GaN, fluorine-scandium pair (F_i–Sc_Ga), charge 0, spin 1/2, about Cs symmetry, nucleus: Ga with 4 N at 1.95 Å, 1.95 Å from the atom with the most spin, mean of 2 alike by DFT-HSE06 (remark: this charge is never the stable one; the isotropic part lacks core polarization) -> gallium-69 hyperfine parameter along the principal axis of weakest coupling -73.8 MHz, ⁶⁹Ga A-tensor eigenvalue of intermediate magnitude -75.4 MHz, principal value of A(⁶⁹Ga) with the greatest magnitude -80.4 MHz